Calculated properties

| Compound | Symmetry | Case | Theory | Result |
|---|---|---|---|---|
| Nb8Ru | I4/mmm | -1% uniaxial strain along [100] | PET-MAD-S 1.6 (machine-learned potential) | volume per atom 17.5 Å^3/atom |
| Co3Ir2Si5 | #12 | +1.6% uniaxial strain along [100] | PET-MAD-S 1.6 (machine-learned potential) | strain-induced change in total energy 1.591 meV atom⁻¹; uniaxial stress (tension positive) 2.650 GPa |